ordered Hf₀.₇₅Zr₀.₂₅O₂ (space group No. 115)
functional: GLLB-SC
calculated electronic band gap: 7.6 eV

Pb₃Cd₂S₅ (space group No. 139)
functional: r2SCAN+rVV10
calculated electronic band gap: 0.7 eV

HfZrTiO6 (space group I4mm)
functional: MS-B86bl
calculated electronic band gap: 1.8 eV

RbMgCuTe2 (space group I-4m2), +3% uniaxial strain along [110]
functional: SCAN
calculated electronic band gap: 1.9 eV

PbSe₂ (lead diselenide) (space group No. 60)
functional: PBEsol0
calculated electronic band gap: 1.1 eV

FeZn₆ (space group No. 225), under biaxial strain of +3% in the (111) plane
functional: PBEsol+DMFT
calculated electronic band gap: 0.0 eV

CuAgCdGeSe2Te2 (space group P1), -2% uniaxial strain along [010]
functional: r2SCAN0
calculated electronic band gap: 1.4 eV

Ag₂HgSiS₃Se (space group No. 8)
functional: evGW0@r2SCAN
calculated electronic band gap: 1.3 eV